Calculated properties

1. zirconium disilicide (100) surface (Cmcm, orthorhombic), C49 structure, axes c < a < b, 16.6 Å slab, relaxed in the 1×1 cell, a cut that shares one atomic plane's atoms between the two sides, with 1 Zr and 1 Si per cell outermost on one side and 1 Zr and 3 Si per cell on the other: r²SCAN (remark: r2SCAN probably overstates the clean faces' magnetism) work function (on the side cut with 1 Zr and 1 Si per cell outermost) 4.49 eV, work function (on the side cut with 1 Zr and 3 Si per cell outermost) 4.71 eV